Simulation summary

| formula | space group | case | functional | result | experimental value |
|---|---|---|---|---|---|
| ordered BiBr0.5I0.5Cl2 | - | two-dimensional structure, +1.5% biaxial strain in its plane | GLLB-SC | directionally averaged hole effective mass (harmonic mean) 4.302 m_e | - |
| BeO | F-43m | +1.6% biaxial strain in the (111) plane | DFT-PBE | unit cell dimension a 3.864 Å; ρ 2.881 g/cc; avg. NN distance rNN 1.655 Å; shortest O–X distance (X in the first shell) 1.655 Å; longest O–neighbour distance in the first coordination sphere 1.679 Å; relative change in the (111) interplanar spacing -0.462 % | unstrained BeO (wurtzite, P63mc): density 3.01 g/cm³ (X-ray density) |